According to DFT (LDA), a germanium dopant on a silicon site (Ge_Si) (site 2 of 3) in C4 Si3 Sn1 (space group P3m1) (1 in every 12 substituted) (remark: doubtful: it includes the strain energy of another functional's geometry) has a ΔE_sub of 1.30 eV.

At the DFT (PBEsol) level, a sulfur dopant on a carbon site (S_C) (site 1 of 3) in Al2 C3 Nb1 Ti4 (space group R3m) (1 in every 12 substituted) shows a ΔE_sub of 0.78 eV.